Simulation summary

nitrogen vacancy near the Si3N4/Si(001) interface, z = 0.2 Å into a-Si3N4 (z = 0 at interface 2), bonding neighbors: 3 Si / hybrid DFT (HSE06) (remark: one site in one model; a metastable level; this method missed its lab check) / transition level above valence band of Si (+3/+2): 0.07 eV / transition level below conduction band of Si (+3/+2): 1.05 eV / transition level above valence band of amorphous Si3N4 (+3/+2): 1.51 eV / transition level below conduction band of amorphous Si3N4 (+3/+2): 2.93 eV
H_i in the interfacial region of SiO2 on Si(111), z = 1.2 Å into a-SiO2 (z = 0 at interface 2), nearest bonded atoms 1 O at q = +1 and 1 Si at q = -1 / DFT (r2SCAN) (remark: one site in one model; the same calculation in HSE06 missed its lab check) / transition level above valence band of Si (+1/0): 0.37 eV / transition level above valence band of Si (+1/-1): 0.44 eV / transition level above valence band of Si (0/-1): 0.52 eV
HfO2-on-SiO2 double layer on Si(110), Si dangling bond (backed by three Si, a centre of the Pb family) near the interface, 0.8 Å beneath the top (110) surface of Si in contact with SiO2, interface 1 / TASK (remark: one site in one model; one charge is only metastable; the same calculation in HSE06 failed its lab check) / transition level above valence band of Si (+1/0): -0.08 eV
Si4O5N2 on Si(001), Si dangling bond (backed by three Si, a centre of the Pb family) with added S near the interface, 0.9 Å into the Si from interface 1 / hybrid DFT (HSE06) (remark: one site in one model; a lower structure may be missing; the passivant also bonds to other atoms; a nearby site is lower; a lower state of another sort isn't counted; includes a wider rearrangement of the stack; this method missed its lab check) / transition level above valence band of Si (+1/-1): 0.96 eV